- (-111) facet of monoclinic HfO2 hydroxylated to 2.3 terminal and 2.3 bridging OH sites per nm², band of the Hf-O stretch of OH bonded to two Hf (the lower in wavenumber of 2 such; one mode per cell) at the reacting site before the step O-H* + O-HfCl3* → (O)2HfCl2* + HCl (earlier: HfCl4 binds at O-H and loses Cl as HCl), A_cell = 1.3 nm²: r2SCAN+rVV10 (remark: such values missed their lab check in r2SCAN+rVV10; less sure, as it couples to atoms that were held) vibrational frequency in the harmonic approximation 438 cm-1, ω_harm (D in place of H) 424 cm-1
- MgAl2O4 spinel in Fd-3m, Nb on Mg's site, with the pure elements as reservoirs: r2SCAN with HSE06 band edges (remark: not checked against measurements) formation energy (EF = Eg/2) 3.39 eV, equilibrium charge state for a mid-gap Fermi level 2 e